DFT results

- InGa2AlO6 (space group Cm, monoclinic): HSE calculated E_g^dir 4.088 eV